First-principles data

Crystal, Symmetry, Method, Remark, Mixing enthalpy with respect to I4/m Fr₅HBr₄ and I4/m Cs₅HBr₄ [meV/atom]
Cs₄FrHBr₄, I4/m, DFT (r2SCAN), doubtful: the cell and its end members may not have kept one structure, 0.582
Cs₃Fr₂HBr₄, Cm, PET-MAD-S 1.6 (machine-learned potential), doubtful: the cell and its end members may not have kept one structure, -8.913